Calculated properties

At the rev-vdW-DF2 level, the band of the torsion of OH bonded to Si (2 modes per cell) at the reacting site after the step O-H* + MoCl5 → O-MoCl4* + HCl on α-cristobalite SiO2(101) with 4.9 single silanols per nm² (1.6 nm² cell) (remark: not checked against measurements; the product may have lower forms; less sure, as it couples to atoms that were held) shows an infrared intensity per cell for polarization perpendicular to the surface of 6.3 km/mol.